Simulation summary

Formula	Symmetry	Case	experiment	Theory	Remark	Result
hafnium silicate (HfSiO4)	Cmmm	-	-	DFT (LDA)	-	hole mass (harmonic mean over directions) 1.749 m_e
BeCdHgSe3	P3m1	+0.5% biaxial strain parallel to (0001)	-	DFT-HSE06	-	volume 25.2 Å³/atom
HfSiC2	P3m1	-	-	DFT-r2SCAN	-	energy of formation -0.22 eV/atom
Cu2ZnSiTe4	P1	-	Cu2ZnSiTe4 (tetragonal, I-42m): band gap 1.47 eV	rMGGAC	-	theoretical band gap 0.71 eV
HfO3	Cmcm	+0.5% biaxial strain parallel to (010)	-	optB88-vdW	doubtful	hole mass (harmonic mean over directions) 3.211 m_e
BaCuSeF	P4/nmm	-	-	DFT-PBEsol	-	lowest optical phonon at the zone centre (negative if imaginary) 23.85 cm⁻¹; mean electronic relative permittivity 6.349; long-wavelength refractive index (mean over directions) 2.520
Ta2WFe	P4/mmm	in the ferromagnetic phase	-	DFT-r2SCAN	-	net moment 0.23 μB/atom
Li2LaYS4	I-4m2	-	-	r2SCAN-L	-	energy of formation -2.03 eV/atom